Simulation summary

Within r²SCAN+rVV10, the reaction Si-O + CH3OH → Si-OCH3 + H-O of one molecule with one Si-O bond in Si2N2O in the amorphous state (product of attack on Si bonded to 1 O and 3 N at one representative 1.64 Å bond, displacing O bonded to 2 Si at 114° to that bond) (remark: a learned potential made the glass; other bonds change too; the attacked bond doesn't fully break) is found to have an internuclear distance r between the attacked silicon and the leaving oxygen of 1.82 Å, a Si···O separation of the attacked centre and the guest molecule's O of 2.00 Å, a d(O_molecule–H_transferred) of 3.19 Å and an internuclear distance r from the migrating H to the leaving-group O of 1.03 Å.

Within r2SCAN meta-GGA, the recoil ejection of MoH from the surface of initially bare Mo(110), then modified (added H: 21.5 per nm²) (kick along the outward normal to the group MoH as a whole with ligands that it shared with its neighbours, which has 10 Mo-Mo, 3 Mo-H and 1 H-Mo bonds to the surface and whose Mo lies 1.17 Å below the highest atom, 0.84 nm² cell at 0 K) (remark: this method missed its lab check on differences between elements' cohesive energies) is found to have an unrelaxed binding energy of MoH (cost of removal as a neutral unit, all atoms fixed) of 9.06 eV.